DFT results

| Crystal | Symmetry | Case | Functional | Result |
|---|---|---|---|---|
| LiCuAg<sub>3</sub>Zn<sub>4</sub> | Imm2 | biaxially strained by +1% in the (010) plane | r²SCAN | longest distance from Li to its first shell of neighbours 2.833 Å; strain normal to the (010) plane -0.768 % |
| Li<sub>2</sub>O | Pnma | - | HSE | longest distance from Li to its first shell of neighbours 2.063 Å |